formula; space group; case; method; remark; result
wurtzite cadmium(II) selenide; P6_3mc; H in an interstitial position, using elemental reference phases for the atomic chemical potentials; HSE06; not checked against measurements; "defect formation energy at mid-gap 0.64 eV; q minimizing the formation energy E_f(q) at EF = Eg/2 above the VBM 1 e; energy of formation for net charge +1 with the electron chemical potential at the VBM -0.15 eV"
*AlH2Cl → *AlHCl + *H on Al3Ta(110) (Al-terminated); -; -; optB88-vdW//rev-vdW-DF2; "the same calculation in rev-vdW-DF2 missed its lab check; the top lies below the separated reactants or products"; "Ea from the adsorbed reactant 0.57 eV; apparent activation energy relative to the gas-phase reactant -1.50 eV"
amorphous SiO2 with a free OH surface concentration of 1.4 × 10¹⁴ cm⁻²; -; recoil ejection of OH from the surface, whole OH group kicked along the outward surface normal, 1 O–Si bond to the surface, group's O atom 0.11 Å below the topmost atom, 1.45 nm² cell, 0 K; RPBE on r²SCAN geometries; "not checked against measurements; a learned potential made the glass"; neutral OH removal energy at frozen geometry 5.48 eV
In(NMe2)3 adsorbed on hydroxylated β-Ga2O3(010), with 5.8 terminal OH and 5.8 bridging OH per nm²; -; coverage 0.73 per nm², reacted: InC6H20N3 (with H2 from the surface, on O); RPBE-D3//r²SCAN+rVV10; "not checked against measurements; counts from the monomer, though the vapour can be largely dimers; other products may be lower"; ΔE_ads, reactive, from the gas phase (exothermic < 0) -3.23 eV
the aqueous cleavage of the Si-O bond of Si(OH)2F-OSiH3 (a cluster model of SiO2) by water (helped by H2SO4); -; 3 further explicit waters, etchant at 1 mol/L, its parts already together, associative path; LC-ωPBE-D3(BJ)/SMD//B3LYP-D4; this method missed its lab check; "Gibbs free energy of the fourth transition state (Si-O bond cleavage) relative to the separated reactants at 25 °C 68.7 kJ/mol; Gibbs free energy of the product complex relative to the separated reactants at 25 °C 32.7 kJ/mol"
Σ33 (714)[11-2] symmetric tilt grain boundary in fcc Al; -; -; PBEsol + Landauer transport; the same calculation in r2SCAN missed its lab check; "area-specific resistance 0.347 fΩ m²; mean electron reflectivity 34.0 %; Landauer–Büttiker conductance per unit area 0.9795 ×10¹⁵ S/m²"
the gas-phase dissociative ionization e⁻ + GaH(OH)2 → Ga(OH)2⁺ + H + 2 e⁻; -; -; B2GP-PLYP-D3(BJ)//ωB97X-D3(BJ); not checked against measurements; thermochemical onset at 0 K 11.06 eV
Ge:Al (Fd-3m, 3.12 at.% substitutional, N_Al = 1.4×10²¹ cm⁻³); -; periodic charge-neutral doping, pristine r2SCAN lattice constants, SOC not included, using the L-valley conduction band edge; TASK on r²SCAN geometries; not checked against measurements; "depth of the Fermi level below the VBM 0.517 eV; energy difference between the conduction band edge and the Fermi level (Ec − EF) 1.306 eV"
tetragonal Al1 N2 Ti1; I4_1/amd; vacancy-mediated Sn diffusion, ordered alloy, substitutional on the N site, paired with a N vacancy; RPBE on r²SCAN geometries; not checked against measurements; solute–vacancy binding energy (positive = attractive) 1.46 eV
a-Sn-Zn-O with an Sn:Zn atomic ratio of 1:2; -; -; r2SCAN; "a learned potential made the glass; not checked against measurements"; "⟨q_Bader⟩ of Sn 2.53 e; ⟨q_Bader⟩ of Zn 1.32 e; ⟨q_Bader⟩ of O -1.29 e"
otherwise clean GaN(10-10), with one Al atom in the nearest like top site that isn't bonded to the site; -; reaction CH3* + H* → CH4(g) (recombinative desorption) at two bonded surface atoms (Ga-CH3 and N-H), A = 1.32 nm² per surface cell; transition-state theory on rev-vdW-DF2//r²SCAN+rVV10; r2SCAN+rVV10 missed its lab check on barriers; "decadic logarithm of the kinetic constant for passing over the barrier, k in s⁻¹, at 700 °C 1.7; decadic logarithm of the kinetic constant for passing over the barrier, k in s⁻¹, at 900 °C 3.7; decadic logarithm of the kinetic constant for passing over the barrier, k in s⁻¹, at 1100 °C 5.1"
electron-impact dissociative attachment of InCl3 gas forming InCl2 and Cl⁻; -; -; B2GP-PLYP-D3(BJ)//ωB97X-D3(BJ); not checked against measurements; thermochemical onset at 0 K 0.08 eV
second intermediate in Si–N bond cleavage of Si(NH2)3-NHBH2 (SiBN cluster model) by HF in water; -; "3 further explicit waters, etchant at 1 mol/L, associative path; at this point: adduct"; B3LYP-D4/C-PCM; -; d(Si–N) for the bond to the leaving group 1.844 angstrom
amorphous InGaZnO4 (a-InGaZnO4); -; "O atom (bonded to 4 Zn; 2.61 Å from the defect) at interstitial H (charge -1; as H on metal; nearest metals Zn at 1.7 Å, Ga at 1.8 Å, Zn at 2.7 Å, Ga at 2.9 Å and Zn at 3.0 Å)"; HSE06 on r²SCAN geometries; "such values missed their lab check; a learned potential made the glass; usually not the lowest form at this charge"; ¹⁷O quadrupole coupling C_Q (eQV_zz/h) 2.20 MHz
columnar-ordered Y-substituted wurtzite AlN (Y on 25% of cation sites, filled columns parallel to the c axis); -; Al36Y12N48 periodic cell, no epitaxial constraint, relaxed lattice; r²SCAN+rVV10; -; "ρ 3.933 g/cm3; effective polar phonon frequency (⊥ c) 560 cm^-1; effective frequency of polar phonons polarized along c 483 cm^-1"
3C-carborundum; F-43m; Ni in an interstitial position; r²SCAN with HSE06 band edges; a lower state may be missing; "zero-phonon transition energy for electron capture by the q = +1 defect 1.54 eV; structural relaxation energy after a defect of charge +1 captures an electron 0.21 eV; mean phonon energy ħω for electron capture at q = +1 94 meV; Huang–Rhys factor S (lower bound, electron capture, q = +1) 2.2; classical activation energy for non-radiative electron capture by a centre of charge +1 2.16 eV; luminescence band width at 300 K for capture of an electron by the defect with charge +1 0.34 eV"
polar orthorhombic ZrO2 (space group 29) with a cation-site Ge fraction of 6.25%; -; -3% biaxial strain relative to the polar phase's (001) plane, lowest-energy orientation for this phase, one Zr30Ge2O64 SQS cell; r²SCAN+rVV10; not checked against measurements; relative energy with respect to the ferroelectric Pca2_1 film -52.0 meV per formula unit
Si–N bond cleavage by HF at Si(NH2)2-NH in the Si(NH2)2NH(SiH2NH)2 ring (silicon nitride cluster model) in aqueous solution; -; 3 extra explicit H2O, [etchant] = 1 M, associative pathway; r²SCAN-D4/SMD//B3LYP-D4; this method missed its lab check; "free energy ΔG of the fourth reaction intermediate referenced to infinitely separated reactants (adduct, 25 °C) -11.9 kJ/mol; Gibbs free energy of the product complex relative to the separated reactants at 25 °C -88.6 kJ/mol"
m-hafnium dioxide; -; S on the O site, charge +1, spin 1/2, on the O site with 3 Hf at a mean 2.08 Å, about C1 symmetry, nucleus: Hf with 6 O at 2.05 to 2.25 Å and 1 S at 2.43 Å, 2.43 Å from the atom with the most spin; HSE06; "this charge is never the stable one; the isotropic part lacks core polarization"; "A_iso(¹⁷⁷Hf) 7.80 MHz; dipolar ¹⁷⁷Hf hyperfine coupling constant T (A∥ = a_iso + 2T) 3.09 MHz"
cubic zinc monoselenide; -; H in an interstitial position, lowest-energy configuration for each charge state; DD-r²SCAN; not checked against measurements; "algebraically smallest eigenvalue of Pij, the elastic dipole tensor, in the -1 charge state with EF at the valence-band edge (positive if the crystal expands) 0.2 eV; intermediate principal value of the elastic dipole tensor (positive = expansive) for charge state -1, Fermi level at the VBM 2.0 eV; largest eigenvalue of the defect force-dipole tensor at charge -1, with the Fermi level at the valence band edge (positive when the defect expands the lattice) 2.8 eV"
sapphire (aluminium oxide); -; As on the O site, lowest-energy configuration for each charge state; r2SCAN; not checked against measurements; "algebraically smallest eigenvalue of Pij, the elastic dipole tensor, in the -1 charge state with EF at the valence-band edge (positive if the crystal expands) 23.8 eV; intermediate principal value of the elastic dipole tensor (positive = expansive) for charge state -1, Fermi level at the VBM 38.2 eV; largest eigenvalue of the defect force-dipole tensor at charge -1, with the Fermi level at the valence band edge (positive when the defect expands the lattice) 47.3 eV"
Ru_Ni in NiAl(110) (Al/Ni-terminated, site depth 2.1 Å); -; -; rev-vdW-DF2; -; "Ru height above the topmost atoms of the clean surface -2.14 angstrom; off-site displacement of Ru 0.01 angstrom; r(Ru–nearest Al) 2.51 angstrom; r(Ru–nearest Ni) 2.84 angstrom; Bader charge on Ru -2.54 e; largest host-lattice atomic displacement u_max 0.05 angstrom"
germanium–hydrogen bond cleavage by HF in aqueous media for germanium modeled as a GeH(GeH3)2–H cluster; -; direct mechanism with no adduct intermediate, 3 additional explicit waters, etchant concentration 1 mol/L; r²SCAN-D4/SMD//B3LYP-D4; "this method missed its lab check; the change with temperature is unreliable; ωB97M-V's barriers for Ge and SiGe are far above those from measured etch rates"; log₁₀(k_TST/s⁻¹) per bond (80 °C, [etchant] = 1 M) -7.6
electron-impact dissociative attachment of SeCl(NH2) gas forming Se(NH2) and Cl⁻; -; -; B2GP-PLYP-D3(BJ)//ωB97X-D3(BJ); not checked against measurements; thermochemical onset at 0 K -1.03 eV
amorphous oxide with a metal composition of In:Ga:Zn = 2:2:1; -; O atom (bonded to 3 In and 1 Ga at 1.94 to 2.34 Å), quenched structure 7, no defects; r2SCAN; "such values missed their lab check; a learned potential made the glass"; "¹⁷O quadrupole coupling C_Q (eQV_zz/h) -2.69 MHz; EFG asymmetry parameter η 0.79"
an N vacancy near the interface of pseudomorphic Al0.25Ga0.75N on GaN(0001); -; 0.9 Å into the GaN from interface 2, the N face, (000-1), of GaN against Al0.25Ga0.75N, at a site bonded to 1 Al + 3 Ga; HSE06; one site in one model; "net spin moment of the cell at charge +3 0.00 μB; shortest Ga-Ga distance across the vacancy in charge state +3 3.87 angstrom"
the gas-phase dissociative electron attachment e⁻ + NiCl2(NMe3) → NiCl2⁻ + NMe3; -; -; PBE0-D3(BJ)//ωB97X-D3(BJ); not checked against measurements; thermochemical onset at 0 K -1.47 eV
amorphous indium zinc oxide with an atomic In:Zn ratio of 2:1; -; "O atom (bonded to 2 In and 1 Zn; to 2 In and 2 Zn without the defect; 3.81 Å from the defect) at an O vacancy (charge +2; the missing O was bonded to 3 In and 1 Zn; nearest metals Zn at 1.9 Å, In at 2.3 Å, In at 2.6 Å, In at 2.7 Å and In at 3.2 Å)"; r2SCAN; "not checked against measurements; a learned potential made the glass; without the cell's charged background, about 0.2 eV higher per unit of positive charge; with the core hole its sign may differ"; "initial-state O 1s core-level shift (CLS) from the mean O binding energy in the defect-free film -0.37 eV; O 1s BE shift (initial state only, same atom, defective minus pristine) -0.66 eV"
gas-phase dissociative electron attachment e⁻ + Ru(PhEt)(C4H6) → Ru(PhEt)⁻ + 1,3-C4H6; -; PhEt: ethylbenzene, ligand: butadiene; PBE0-D3(BJ)//ωB97X-D3(BJ); not checked against measurements; thermochemical onset at 0 K 3.09 eV
wurtzite gallium mononitride; P6_3mc; W in an interstitial position, lowest-energy structure on the migration pathway; PBEsol; not checked against measurements; "relaxation volume of the defect with charge +3, electron chemical potential at the VBM 21.9 Å^3; relaxation volume in charge state +3 with the Fermi level at the conduction band minimum 38.7 Å^3"
gas-phase dissociative electron attachment e⁻ + TeH(NMe2) → Te(NMe2)⁻ + H; -; -; PBE0-D3(BJ)//ωB97X-D3(BJ); not checked against measurements; thermochemical onset at 0 K 0.89 eV
freestanding ZrO2 membrane with (001) faces and 6 cation layers, derived from the tetragonal P42/nmc polymorph; -; hkl in the 3.6 × 3.6 × 5.2 Å cell setting, NH-for-O substitution at 2 per 26 Å² on each face; LDA on r²SCAN+rVV10 geometries; not checked against measurements; "surface energy per unit area (mean of both faces, relative to the crystal and free NH3 and H2O at 0 K) 2.90 J/m2; relative energy (references: monoclinic P21/c bulk, free NH3 and free H2O, 0 K) 835.1 meV per cation; bulk energy of the parent phase with respect to monoclinic P21/c bulk 54.7 meV per cation; substitution energy relative to the clean slab, per O replaced by NH, with NH3 as reactant and H2O as by-product (negative if exothermic) 0.999 eV"